Simulation summary

Within isotropic Eliashberg theory in PBEsol, PtLaP (I4_1md) is found to have an isotropic Eliashberg Tc of 0.9 K. GaZr7 (C2/c) was studied in r2SCAN, from the Fermi surface, where its average unscreened plasma frequency equals 2.06 eV. Within DFT (r2SCAN), LaBaCsF6 (I4mm) is found to have a static εr of 8.4. Within linear response in PBEsol, AuThSi (P-6m2) is found to have an electron-phonon mass enhancement parameter λ of 1.26. Ti2AlN (P63/mmc) was studied in phonons alone in r2SCAN, at 300 K, where its electron MFP at 300 K from r²SCAN equals 8.3 nm. Within r2SCAN+rVV10, Cs3Cu4Se4 (Pm) is found to have a net magnetic moment μ of 0.00 μB/atom. Within DFT (r2SCAN), Mo2SrO6 (Fm-3m) is found to have an optical transmission window width above the lowest-energy plasmon of 1.24 eV, a spectral width of the hyperbolic region of 0.00 eV, a CIE 1976 a,b chroma of 81, a L* value of 64, an a* (+ red, − green) of 53 and a CIE b* of 61. Within DFT (r2SCAN), CsPbCO3F (P-6m2) is found to have an E_f of -1.93 eV/atom. Within r2SCAN+rVV10, LiPo (Fm-3m) is found to have a volume of 24.9 Å3/atom. Lu2CsF7 (Cmmm) was studied in hybrid DFT (HSE06), where its calculated direct gap Eg^dir equals 8.81 eV. Na2HfSe3 (P-31m) was studied in r2SCAN+rVV10, where its volume equals 23.5 Å3/atom. C15 LuRh2 (Fd-3m) was studied in DFT (PBEsol), where its bulk resistivity at room temperature equals 27.0 micro-ohm cm. Within DFT (r2SCAN), Hf2N2Se (Immm) is found to have a volume of 17.5 Å3/atom. WNb (Cmmm) was studied in DFT (r2SCAN), where its bulk resistivity at room temperature equals 11.3 micro-ohm cm. Within r2SCAN+rVV10, for the best-conducting or the mean polarisation, GaAgCl5 (I-4) is found to have a lowest plasmon excitation energy (polarization-averaged or polarized along the best-conducting direction) of 2.18 eV. La6LiSb (Fm-3m) was studied in DFT (PBEsol), where its E_f equals -0.26 eV/atom.